DFT results

## Al2 Ti1 (#65), r2SCAN structure, axes a < c < b
r2SCAN meta-GGA results
ballistic conductance per area (across the (001) plane): 0.329 ×10¹⁵ S/m²
ballistic conductance per area (across the (100) plane): 0.473 ×10¹⁵ S/m²
ballistic conductance per area (across the (010) plane): 0.401 ×10¹⁵ S/m²
ballistic conductance per area (across the (110) plane): 0.460 ×10¹⁵ S/m²
ballistic conductance per area (across the (101) plane): 0.423 ×10¹⁵ S/m²
ballistic conductance per area (across the (011) plane): 0.337 ×10¹⁵ S/m²

## bare W(110), reaction Hf(NMe2)4 → Hf(NMe2)3* + NMe2* (Hf(NMe2)4 = tetrakis(dimethylamido)hafnium) at a full inhibitor layer of iodoethane (bound by EtI → C2H4* + I* + ½ H2; 2.7 per nm²), less one molecule per cell,, 1.48 nm² cell
rev-vdW-DF2//r2SCAN+rVV10 results
remark: not checked against measurements; the inhibitors move aside, over an unknown barrier; the reference layer relaxed to a lower form
reaction energy (from the separated reactants to the adsorbed products): -0.26 eV